{"compound": "Ni2VSn", "space_group": "C2/m", "method": "DFT-r2SCAN", "density of states at the Fermi level with spin-orbit coupling [per eV per atom]": 0.61}
{"compound": "SbP4O12", "space_group": "C2/c", "method": "DFT-r2SCAN", "average volume of antimony atoms by Bader partitioning [Å³]": 11.9, "average volume of phosphorus atoms by Bader partitioning [Å³]": 3.0, "average volume of oxygen atoms by Bader partitioning [Å³]": 16.7}
{"compound": "Ti2RuZn", "space_group": "P4/mmm", "method": "DFT-r2SCAN", "⟨ε2^inter⟩ (800–2500 nm)": 33}
{"compound": "C11H9ClN2O2", "space_group": "P-1", "method": "r2SCAN+rVV10", "stiffness matrix element C44 [GPa]": 10.2, "stiffness matrix element C55 [GPa]": 8.3, "stiffness matrix element C66 [GPa]": 11.3, "stiffness matrix element C14 [GPa]": -1.3, "stiffness matrix element C15 [GPa]": -2.1, "stiffness matrix element C16 [GPa]": 5.0}